{"compound": "Rh4TiZn3", "space_group": "#123", "method": "PET-OMAD-S (machine-learned potential)", "compression modulus [GPa]": 193}
{"compound": "HgZn7S8", "space_group": "P3m1", "method": "Stillinger-Weber (force field)", "compression modulus [GPa]": 76}
{"compound": "Mg3SnSe4", "space_group": "Cmmm", "method": "PET-OMAD-S (machine-learned potential)", "compression modulus [GPa]": 60}
{"compound": "IrLaScSr2", "space_group": "#123", "method": "PET-MAD-S 1.6 (machine-learned potential)", "compression modulus [GPa]": 34}
{"compound": "BaMgAg", "space_group": "P4/nmm", "method": "HISS", "compression modulus [GPa]": 21}
{"compound": "SrSbO2Cl", "space_group": "#63", "method": "GAM", "compression modulus [GPa]": 43}
{"compound": "FeCuSrB2", "space_group": "#119", "method": "SevenNet-l3i5 (machine-learned potential)", "compression modulus [GPa]": 89}
{"compound": "Ca4Mg", "space_group": "I4/m", "method": "HSE06", "compression modulus [GPa]": 19}